The etch step (*O)SiF(CH3)2 + HF(g) → *OH + SiF2(CH3)2(g) (HF breaking the last Si-O back bond) on α-cristobalite SiO2(101) with 4.9 single silanols per nm² (1.63 nm² cell) was studied in r²SCAN+rVV10, where its Si-F distance at the transition state (a bond that the reaction forms) equals 1.92 Å, its O-H distance at the transition state (a bond that the reaction forms) equals 1.11 Å, its F-H distance at the transition state (a bond that the reaction breaks) equals 1.27 Å, its Si-O distance at the transition state (a bond that the reaction breaks) equals 1.79 Å and its lower bound on the transition state's imaginary frequency equals 535 cm-1.
Within HSE06 on r²SCAN geometries, the recoil ejection of HfF from the surface of reconstructed clean m-HfO2(001) surface, subsequently with O exchanged for 2 F (11.4 per nm²) (outward-normal kick to the whole HfF group incl. shared ligands, 3 Hf-O, 3 Hf-F and 1 F-Hf bonds to the surface, Hf 1.41 Å below the highest atom, 1.06 nm² cell, 0 K) (remark: not checked against measurements) is found to have a frozen-atom removal energy (to take neutral HfF far away with every atom frozen) of 22.79 eV.